Relaxed structures from a DFT study of Si on C's site at the C core of the Frank partial of vacancy type in SiC (P63mc)

They can include metastable forms and reference structures, such as a clean host or a free molecule. Learned potentials proposed many of the starting structures, and made any amorphous part.

The defect in the dipole's cell (C359Si361, charge +1, net moment 1 μB), relaxed in r2SCAN:
720
Lattice="15.9459 -19.0004 0.0069 16.0182 19.0004 0.1043 0 0 12.3107" pbc="T T T"
C 15.936 -9.075 0.031
Si 19.472 -8.434 0.049
C 21.251 -8.995 0.052
C 14.197 -6.489 0.05
C 19.481 -6.547 0.072
Si 15.983 -5.931 0.068
Si 21.235 -5.864 0.074
C 16.033 -4.06 0.104
C 21.254 -3.999 0.094
C 10.72 -3.738 0.052
Si 17.798 -3.438 0.11
Si 12.559 -3.343 0.097
C 17.878 -1.565 0.149
C 9.014 2.953 0.083
Si 10.761 3.791 0.139
Si 21.252 3.989 0.146
C 10.7 5.632 0.11
Si 7.116 5.757 0.064
C 21.277 5.849 0.106
C 16.014 5.931 0.121
Si 12.469 6.391 0.115
Si 17.775 6.57 0.114
C 7.127 7.66 0.064
C 12.472 8.263 0.095
C 17.769 8.462 0.09
Si 10.662 8.69 0.084
Si 15.994 9.08 0.09
C 10.663 10.568 0.064
C 12.716 -1.514 0.168
Si 11.019 -0.869 0.214
Si 16.141 -0.936 0.158
Si 21.361 -0.914 0.15
C 16.133 0.929 0.191
Si 9.304 1.167 0.24
Si 14.402 1.553 0.201
Si 19.545 1.55 0.221
C 14.299 3.412 0.158
C 19.495 3.421 0.155
Si 16.04 4.058 0.15
C 11.092 0.927 0.261
C 21.279 0.915 0.304
C 4.439 -0.365 1.346
Si 6.261 0.248 1.251
C 25.258 0.461 1.345
C 8 -3.325 1.423
C 2.611 -2.91 1.446
Si 4.433 -2.327 1.424
Si 0.775 0.323 1.427
C 16.779 -16.754 1.471
C 18.617 -14.201 1.521
C 13.233 -14.038 1.501
Si 15.03 -13.489 1.514
Si 20.403 -13.515 1.548
C 15.042 -11.571 1.543
C 9.731 -11.101 1.519
Si 13.286 -10.825 1.537
C 7.943 -8.393 1.502
Si 11.515 -8.155 1.54
C 6.157 -5.686 1.481
Si 7.963 -5.243 1.468
Si 24.229 -1.103 1.539
C 30.886 -0.307 1.539
Si 27.183 0.531 1.479
C 6.346 2.286 1.487
Si 2.657 2.879 1.472
C 20.401 -11.588 1.574
Si 18.606 -10.995 1.562
C 18.598 -9.097 1.581
C 13.267 -8.933 1.555
C 23.924 -8.743 1.6
Si 16.829 -8.458 1.577
Si 22.117 -8.303 1.596
C 16.844 -6.568 1.604
C 22.117 -6.436 1.61
C 11.521 -6.273 1.558
Si 18.611 -5.937 1.614
Si 13.341 -5.836 1.592
Si 23.864 -5.709 1.6
C 18.648 -4.064 1.642
C 13.399 -3.984 1.638
C 23.844 -3.89 1.598
Si 15.186 -3.42 1.649
Si 20.398 -3.404 1.642
Si 9.853 -3.099 1.604
Si 25.496 -2.976 1.592
C 29.105 -2.933 1.567
C 27.365 2.52 1.563
Si 29.185 3.026 1.576
Si 8.054 3.318 1.63
Si 23.879 3.799 1.577
C 8.031 5.225 1.617
C 23.934 5.646 1.589
Si 25.755 6.001 1.602
Si 9.782 6.114 1.643
Si 20.417 6.506 1.643
C 9.797 7.991 1.626
Si 7.981 8.383 1.604
C 15.125 8.425 1.633
C 20.418 8.388 1.621
Si 23.994 8.717 1.609
Si 13.333 8.95 1.63
Si 18.655 9.072 1.624
C 13.319 10.846 1.607
C 18.637 10.969 1.605
Si 11.51 11.303 1.601
Si 22.199 11.404 1.603
Si 16.854 11.63 1.604
C 11.494 13.216 1.589
C 16.833 13.552 1.583
Si 13.214 14.089 1.581
Si 18.627 14.163 1.578
Si 14.964 16.753 1.555
C 15.282 -1.554 1.696
C 20.494 -1.544 1.683
Si 13.558 -0.917 1.719
Si 18.737 -0.938 1.693
C 18.701 0.927 1.75
Si 16.967 1.562 1.729
C 11.682 3.338 1.699
C 16.9 3.438 1.693
C 22.094 3.359 1.689
Si 13.422 4 1.692
Si 18.646 4.055 1.689
C 13.377 5.849 1.66
C 18.643 5.93 1.657
Si 15.133 6.541 1.656
C 10.08 -1.308 1.759
C 13.573 0.928 1.751
Si 11.844 1.528 1.792
Si 22.17 1.514 1.881
Si 8.649 -0.187 2.017
C 7.015 -0.651 2.725
Si 24.479 1.275 2.831
Si 7.104 -2.586 2.925
Si 3.534 0.303 2.931
C 14.038 -16.693 3.006
Si 15.868 -16.098 3.016
C 15.912 -14.174 3.048
Si 12.381 -13.299 3.045
Si 8.845 -7.86 3.042
C 8.831 -5.96 3.023
Si 5.284 -4.985 3.013
C 5.293 -3.061 2.978
C 1.702 -0.329 2.96
C 28.056 -0.27 3.041
C 3.581 2.235 3.004
Si 5.395 2.916 3.032
Si 17.71 -13.555 3.063
C 17.717 -11.637 3.094
C 12.384 -11.385 3.071
Si 15.941 -10.97 3.088
Si 21.262 -10.881 3.121
Si 10.637 -10.573 3.061
C 15.936 -9.075 3.109
C 21.251 -8.995 3.129
C 10.6 -8.681 3.073
Si 14.179 -8.369 3.101
Si 19.472 -8.434 3.126
Si 24.797 -8.036 3.14
C 14.197 -6.49 3.128
C 19.481 -6.547 3.149
C 24.799 -6.167 3.138
Si 15.984 -5.932 3.146
Si 10.664 -5.598 3.105
Si 26.52 -5.266 3.134
Si 22.992 -3.316 3.136
C 26.492 -3.337 3.128
Si 28.154 -2.333 3.101
C 23.157 -1.42 3.11
Si 29.953 0.355 3.075
C 24.699 3.093 3.094
Si 26.543 3.324 3.112
C 5.382 4.874 3.081
C 26.602 5.246 3.136
Si 7.114 5.758 3.142
Si 23.076 6.327 3.139
C 7.126 7.66 3.14
C 23.077 8.201 3.147
C 10.663 10.568 3.142
C 21.299 10.84 3.145
C 15.972 10.98 3.147
Si 14.173 11.554 3.143
Si 19.528 11.572 3.143
C 14.143 13.494 3.123
C 19.507 13.485 3.122
Si 15.922 14.185 3.119
C 15.894 16.114 3.098
Si 17.713 16.743 3.088
Si 21.235 -5.864 3.152
C 16.033 -4.06 3.182
C 21.254 -3.999 3.172
C 10.715 -3.74 3.162
Si 17.798 -3.439 3.187
Si 12.553 -3.344 3.184
C 17.878 -1.565 3.227
Si 16.14 -0.936 3.237
Si 21.362 -0.914 3.228
C 9.016 2.952 3.222
C 14.299 3.412 3.236
C 19.495 3.421 3.233
Si 10.759 3.791 3.232
Si 21.252 3.989 3.224
Si 16.04 4.058 3.228
C 10.7 5.632 3.193
C 21.277 5.849 3.184
C 16.014 5.931 3.2
Si 12.469 6.391 3.195
Si 17.775 6.57 3.193
C 12.472 8.263 3.173
C 17.769 8.462 3.169
Si 10.662 8.69 3.163
Si 21.32 8.95 3.157
Si 15.993 9.079 3.168
C 12.696 -1.512 3.267
Si 10.99 -0.87 3.316
C 16.132 0.929 3.268
Si 14.401 1.552 3.279
Si 19.545 1.551 3.299
C 11.064 0.924 3.364
C 21.28 0.915 3.381
Si 9.283 1.182 3.644
Si 6.27 0.209 4.33
C 25.259 0.461 4.423
C 16.778 -16.754 4.55
Si 7.963 -5.243 4.544
C 7.983 -3.332 4.491
C 2.609 -2.912 4.528
Si 4.428 -2.33 4.507
C 4.449 -0.371 4.452
Si 0.774 0.322 4.509
C 18.616 -14.201 4.599
C 13.232 -14.038 4.579
Si 15.03 -13.489 4.591
Si 20.402 -13.514 4.626
C 15.042 -11.571 4.621
C 9.731 -11.101 4.597
Si 18.606 -10.995 4.64
Si 13.286 -10.825 4.615
C 13.267 -8.933 4.633
C 7.943 -8.392 4.581
Si 11.516 -8.156 4.62
C 11.524 -6.276 4.641
C 6.157 -5.687 4.558
C 29.105 -2.933 4.645
Si 24.229 -1.103 4.616
C 30.885 -0.307 4.617
Si 27.183 0.531 4.557
C 6.344 2.281 4.554
C 27.365 2.52 4.641
Si 2.656 2.879 4.551
Si 14.964 16.753 4.634
C 20.401 -11.587 4.652
C 18.598 -9.096 4.659
C 23.923 -8.743 4.678
Si 16.829 -8.458 4.655
Si 22.116 -8.302 4.673
C 16.845 -6.568 4.681
C 22.117 -6.436 4.688
Si 18.611 -5.937 4.691
Si 13.342 -5.837 4.671
Si 23.864 -5.709 4.678
C 18.648 -4.064 4.719
C 13.401 -3.985 4.717
C 23.844 -3.89 4.675
Si 15.188 -3.421 4.727
Si 20.399 -3.405 4.719
Si 9.808 -3.028 4.686
Si 25.497 -2.976 4.67
Si 29.185 3.026 4.654
Si 8.025 3.351 4.723
Si 23.879 3.799 4.655
C 8.02 5.244 4.702
C 23.934 5.645 4.666
C 13.377 5.846 4.738
C 18.643 5.93 4.735
Si 25.754 6.001 4.679
Si 9.779 6.114 4.724
Si 15.132 6.54 4.735
Si 20.417 6.506 4.721
C 9.797 7.991 4.706
Si 7.98 8.382 4.683
C 15.125 8.424 4.712
C 20.417 8.388 4.701
Si 23.994 8.718 4.687
Si 13.332 8.948 4.708
Si 18.655 9.072 4.705
C 13.319 10.845 4.686
C 18.637 10.969 4.688
Si 11.51 11.303 4.679
Si 22.198 11.404 4.683
Si 16.854 11.629 4.683
C 11.494 13.216 4.667
C 16.832 13.551 4.663
Si 13.214 14.089 4.659
Si 18.626 14.161 4.657
C 15.284 -1.556 4.774
C 20.494 -1.544 4.76
Si 13.562 -0.919 4.8
Si 18.737 -0.938 4.77
C 13.583 0.925 4.831
C 18.701 0.927 4.827
Si 16.967 1.562 4.806
C 11.69 3.327 4.779
C 16.9 3.438 4.771
C 22.094 3.359 4.767
Si 13.424 3.998 4.772
Si 18.647 4.055 4.767
C 9.938 -1.183 4.882
Si 11.857 1.516 4.887
Si 22.171 1.514 4.958
C 8.767 -0.11 5.178
C 7.3 -0.561 5.679
Si 24.479 1.275 5.908
Si 7.172 -2.527 5.987
C 1.702 -0.327 6.041
Si 3.536 0.302 6.012
C 14.038 -16.692 6.084
Si 15.868 -16.098 6.094
C 15.912 -14.173 6.126
Si 17.709 -13.555 6.141
Si 12.381 -13.299 6.122
C 12.384 -11.385 6.149
Si 10.637 -10.573 6.139
Si 8.847 -7.857 6.12
C 8.832 -5.955 6.099
Si 5.307 -4.958 6.089
C 5.338 -3.008 6.052
C 28.056 -0.27 6.119
C 3.58 2.235 6.082
Si 5.394 2.912 6.106
C 17.716 -11.637 6.171
Si 15.941 -10.97 6.165
Si 21.261 -10.879 6.2
C 15.936 -9.075 6.187
C 21.25 -8.993 6.207
C 10.599 -8.682 6.151
Si 14.179 -8.369 6.179
Si 19.472 -8.433 6.204
Si 24.798 -8.036 6.218
C 14.198 -6.49 6.206
C 19.481 -6.546 6.227
C 24.799 -6.167 6.216
Si 15.985 -5.932 6.224
Si 21.235 -5.864 6.23
Si 10.662 -5.579 6.175
Si 26.52 -5.266 6.212
C 21.254 -3.999 6.249
C 10.707 -3.709 6.223
Si 22.992 -3.316 6.213
C 26.492 -3.337 6.206
Si 28.154 -2.333 6.179
C 23.158 -1.42 6.187
Si 29.953 0.356 6.153
C 24.699 3.093 6.172
Si 26.543 3.324 6.19
C 5.381 4.873 6.158
C 26.602 5.246 6.214
Si 7.109 5.764 6.226
Si 23.076 6.327 6.217
C 7.124 7.665 6.221
C 23.077 8.202 6.225
C 17.769 8.462 6.248
Si 10.661 8.689 6.241
Si 21.321 8.951 6.235
Si 15.993 9.079 6.247
C 10.663 10.567 6.22
C 21.301 10.842 6.224
C 15.972 10.981 6.226
Si 14.173 11.554 6.221
Si 19.535 11.581 6.221
C 14.143 13.494 6.202
C 19.523 13.503 6.2
Si 15.922 14.186 6.198
C 15.895 16.115 6.177
Si 17.714 16.746 6.169
C 16.034 -4.061 6.259
Si 17.799 -3.439 6.265
Si 12.551 -3.34 6.257
C 17.879 -1.566 6.304
C 12.694 -1.511 6.338
Si 16.142 -0.936 6.314
Si 21.363 -0.914 6.305
C 16.135 0.929 6.346
C 8.991 2.872 6.273
C 14.302 3.411 6.315
C 19.496 3.421 6.31
Si 10.743 3.759 6.306
Si 21.252 3.989 6.301
Si 16.041 4.059 6.306
C 10.691 5.612 6.268
C 21.278 5.85 6.262
C 16.014 5.931 6.278
Si 12.464 6.382 6.272
Si 17.775 6.571 6.271
C 12.469 8.258 6.251
Si 10.988 -0.872 6.393
C 11.049 0.92 6.44
Si 14.405 1.553 6.36
Si 19.546 1.551 6.375
C 21.281 0.915 6.458
Si 9.235 1.04 6.58
Si 6.333 0.247 7.39
C 4.485 -0.356 7.511
C 25.258 0.461 7.5
C 16.779 -16.753 7.628
C 6.164 -5.677 7.635
Si 7.97 -5.233 7.62
C 7.999 -3.321 7.566
C 2.623 -2.902 7.603
Si 4.449 -2.309 7.581
Si 0.777 0.324 7.587
Si 27.183 0.531 7.635
C 6.347 2.29 7.636
Si 2.657 2.88 7.628
C 18.615 -14.2 7.677
C 13.232 -14.038 7.656
Si 15.029 -13.488 7.669
Si 20.4 -13.515 7.703
C 15.042 -11.57 7.698
C 20.4 -11.587 7.729
C 9.73 -11.101 7.674
Si 18.605 -10.995 7.717
Si 13.285 -10.824 7.692
C 18.598 -9.096 7.736
C 13.266 -8.931 7.71
Si 16.83 -8.458 7.732
C 7.944 -8.389 7.658
Si 11.514 -8.151 7.695
C 11.521 -6.266 7.713
Si 13.342 -5.835 7.746
Si 25.496 -2.976 7.748
C 29.106 -2.933 7.723
Si 24.229 -1.103 7.694
C 30.886 -0.306 7.696
C 27.364 2.52 7.718
Si 29.185 3.026 7.732
Si 23.879 3.799 7.732
C 23.934 5.645 7.744
C 11.494 13.216 7.745
C 16.838 13.555 7.74
Si 13.214 14.09 7.737
Si 18.634 14.171 7.734
Si 14.965 16.755 7.713
C 23.924 -8.742 7.755
Si 22.117 -8.302 7.751
C 16.846 -6.569 7.759
C 22.117 -6.436 7.765
Si 18.611 -5.937 7.769
Si 23.864 -5.709 7.756
C 18.649 -4.065 7.797
C 13.4 -3.984 7.791
C 23.844 -3.89 7.753
Si 15.187 -3.42 7.803
Si 20.399 -3.405 7.797
Si 9.818 -3.017 7.766
C 15.283 -1.554 7.849
C 20.496 -1.545 7.838
Si 18.739 -0.938 7.847
Si 8.034 3.321 7.785
C 16.902 3.439 7.848
C 22.094 3.358 7.845
Si 13.421 3.996 7.847
Si 18.648 4.055 7.844
C 8.027 5.226 7.771
C 13.375 5.845 7.815
C 18.644 5.931 7.813
Si 25.754 6.001 7.757
Si 9.778 6.107 7.799
Si 15.131 6.539 7.812
Si 20.418 6.507 7.799
C 9.796 7.987 7.781
Si 7.981 8.384 7.76
C 15.124 8.424 7.789
C 20.418 8.389 7.778
Si 23.994 8.72 7.765
Si 13.331 8.946 7.785
Si 18.656 9.076 7.781
C 13.319 10.844 7.763
C 18.64 10.975 7.764
Si 11.51 11.303 7.757
Si 22.201 11.41 7.76
Si 16.857 11.633 7.76
Si 13.56 -0.916 7.874
C 13.577 0.927 7.905
C 18.705 0.927 7.904
Si 16.972 1.563 7.883
C 11.686 3.325 7.854
C 9.952 -1.179 7.961
Si 11.842 1.512 7.955
Si 22.171 1.514 8.036
C 8.77 -0.082 8.206
C 7.295 -0.561 8.749
Si 24.479 1.275 8.986
C 5.345 -3.002 9.129
Si 7.179 -2.518 9.058
C 1.714 -0.324 9.114
Si 3.558 0.308 9.082
C 14.038 -16.692 9.161
Si 15.868 -16.097 9.171
C 15.912 -14.172 9.204
Si 17.709 -13.554 9.219
Si 12.381 -13.298 9.2
C 17.717 -11.637 9.249
C 12.384 -11.385 9.226
Si 15.941 -10.97 9.243
Si 10.637 -10.573 9.216
C 10.6 -8.681 9.226
Si 8.848 -7.855 9.197
C 8.835 -5.953 9.176
Si 5.311 -4.952 9.167
C 28.055 -0.269 9.196
Si 29.952 0.356 9.23
C 3.585 2.239 9.159
Si 5.398 2.915 9.185
C 24.699 3.093 9.25
C 5.382 4.875 9.235
Si 17.722 16.75 9.244
Si 21.261 -10.879 9.276
C 15.936 -9.075 9.264
C 21.25 -8.994 9.285
Si 14.179 -8.368 9.256
Si 19.472 -8.433 9.282
Si 24.798 -8.036 9.296
C 14.198 -6.49 9.282
C 19.481 -6.546 9.305
C 24.799 -6.167 9.294
Si 15.985 -5.932 9.3
Si 21.235 -5.864 9.308
Si 10.664 -5.577 9.251
Si 26.519 -5.266 9.29
C 16.035 -4.061 9.335
C 21.254 -3.999 9.327
C 10.712 -3.707 9.3
Si 17.799 -3.439 9.341
Si 12.555 -3.339 9.334
Si 22.992 -3.316 9.291
C 26.491 -3.337 9.284
Si 28.154 -2.332 9.256
C 23.157 -1.42 9.265
C 8.993 2.874 9.344
Si 26.543 3.324 9.267
C 26.602 5.247 9.292
C 10.692 5.612 9.344
Si 7.111 5.764 9.293
C 21.278 5.85 9.339
Si 23.076 6.328 9.295
Si 12.464 6.383 9.349
Si 17.775 6.572 9.347
C 7.125 7.664 9.293
C 23.077 8.203 9.302
C 12.469 8.258 9.328
C 17.769 8.463 9.324
Si 10.661 8.689 9.317
Si 21.322 8.953 9.312
Si 15.994 9.08 9.323
C 10.663 10.568 9.297
C 21.303 10.845 9.301
C 15.974 10.983 9.302
Si 14.174 11.555 9.297
Si 19.537 11.584 9.298
C 14.145 13.496 9.278
C 19.527 13.506 9.277
Si 15.925 14.188 9.275
C 15.9 16.118 9.254
C 17.881 -1.566 9.38
C 12.699 -1.511 9.415
Si 16.145 -0.936 9.388
Si 21.362 -0.914 9.383
C 16.139 0.93 9.419
Si 14.41 1.554 9.429
C 14.303 3.413 9.389
C 19.496 3.421 9.388
Si 10.745 3.759 9.379
Si 21.252 3.989 9.379
Si 16.042 4.059 9.382
C 16.015 5.931 9.354
Si 10.993 -0.869 9.467
C 11.053 0.922 9.518
C 21.28 0.915 9.537
Si 19.546 1.55 9.454
Si 9.236 1.039 9.609
Si 6.346 0.238 10.47
C 8.002 -3.324 10.641
C 4.49 -0.355 10.589
C 25.258 0.461 10.578
C 16.779 -16.753 10.704
C 13.232 -14.038 10.734
Si 15.03 -13.488 10.747
C 7.944 -8.389 10.735
C 6.164 -5.677 10.713
Si 7.971 -5.235 10.697
C 2.625 -2.902 10.681
Si 4.452 -2.308 10.657
Si 0.776 0.324 10.659
Si 27.183 0.532 10.712
C 6.355 2.295 10.716
Si 2.658 2.881 10.705
C 18.617 -14.199 10.754
Si 20.403 -13.514 10.781
C 15.042 -11.571 10.776
C 20.401 -11.587 10.807
C 9.731 -11.1 10.752
Si 18.606 -10.995 10.795
Si 13.286 -10.825 10.77
C 18.598 -9.096 10.814
C 13.267 -8.933 10.788
C 23.923 -8.743 10.833
Si 16.829 -8.457 10.81
Si 22.116 -8.303 10.829
Si 11.516 -8.155 10.77
C 16.845 -6.568 10.837
C 22.117 -6.436 10.843
C 11.524 -6.275 10.785
Si 18.611 -5.937 10.847
Si 13.343 -5.837 10.822
Si 23.864 -5.709 10.833
C 23.843 -3.89 10.831
Si 9.821 -3.019 10.843
Si 25.496 -2.976 10.825
C 29.106 -2.933 10.8
Si 24.229 -1.103 10.772
C 30.885 -0.306 10.77
C 27.365 2.52 10.796
Si 29.185 3.026 10.809
Si 8.034 3.35 10.841
Si 23.879 3.799 10.81
C 8.024 5.243 10.84
C 23.934 5.646 10.822
Si 25.754 6.002 10.835
Si 7.981 8.382 10.836
Si 23.994 8.72 10.842
C 13.319 10.845 10.84
C 18.64 10.975 10.84
Si 11.51 11.303 10.834
Si 22.201 11.41 10.837
Si 16.857 11.633 10.837
C 11.494 13.216 10.822
C 16.839 13.556 10.817
Si 13.214 14.09 10.814
Si 18.635 14.171 10.811
Si 14.965 16.755 10.788
C 18.648 -4.064 10.875
C 13.404 -3.986 10.866
Si 15.19 -3.421 10.879
Si 20.398 -3.404 10.875
C 15.293 -1.556 10.924
C 20.494 -1.544 10.916
Si 13.573 -0.916 10.945
Si 18.737 -0.938 10.925
C 11.694 3.332 10.927
C 16.9 3.438 10.926
C 22.094 3.358 10.923
Si 13.427 4 10.922
Si 18.647 4.055 10.922
C 13.378 5.848 10.892
C 18.644 5.93 10.89
Si 9.78 6.115 10.872
Si 15.133 6.541 10.888
Si 20.418 6.506 10.876
C 9.797 7.991 10.857
C 15.125 8.425 10.866
C 20.418 8.389 10.855
Si 13.332 8.948 10.862
Si 18.656 9.076 10.858
C 9.953 -1.176 11.037
C 13.595 0.927 10.974
C 18.702 0.927 10.983
Si 11.871 1.521 11.014
Si 16.967 1.562 10.961
Si 22.17 1.514 11.115
C 8.773 -0.082 11.26
C 7.303 -0.577 11.839
Si 7.179 -2.534 12.135
Si 3.536 0.307 12.149
Si 24.479 1.275 12.064
C 14.038 -16.692 12.239
Si 15.869 -16.097 12.248
Si 5.308 -4.958 12.245
C 5.342 -3.006 12.209
C 1.702 -0.326 12.187
C 3.583 2.238 12.235
C 15.912 -14.173 12.281
Si 17.71 -13.555 12.297
Si 12.381 -13.298 12.278
C 17.717 -11.637 12.327
C 12.384 -11.385 12.304
Si 15.941 -10.97 12.321
Si 10.637 -10.573 12.294
C 10.6 -8.68 12.304
Si 14.179 -8.368 12.334
Si 8.846 -7.858 12.275
C 8.832 -5.956 12.255
Si 10.667 -5.595 12.321
Si 28.154 -2.333 12.333
C 23.157 -1.42 12.343
C 28.056 -0.27 12.273
Si 29.954 0.356 12.307
Si 5.399 2.915 12.261
C 24.699 3.093 12.328
Si 26.543 3.325 12.345
C 5.384 4.873 12.313
C 15.896 16.116 12.33
Si 17.715 16.747 12.318
Si 21.263 -10.881 12.354
Si 24.797 -8.036 12.373
C 24.799 -6.167 12.371
Si 26.519 -5.266 12.367
Si 22.992 -3.316 12.369
C 26.492 -3.337 12.361
C 26.602 5.247 12.369
Si 23.076 6.327 12.372
C 23.077 8.202 12.379
Si 21.321 8.951 12.389
C 21.302 10.842 12.377
C 15.973 10.982 12.379
Si 14.174 11.555 12.375
Si 19.536 11.581 12.376
C 14.144 13.495 12.355
C 19.524 13.503 12.355
Si 15.923 14.187 12.351
